Computed values

## SnPbCl4, atomically thin sheet
PBEsol results
ionization energy: 6.85 eV

## MoSeTe, atomically thin sheet
rVV10 results
remark: doubtful
ionization energy: 4.81 eV

## WSTe, atomically thin sheet
PBEsol results
remark: doubtful
ionization energy: 4.43 eV

## diarsenic trisulfide, atomically thin sheet
vdW-DF2 results
ionization energy: 5.82 eV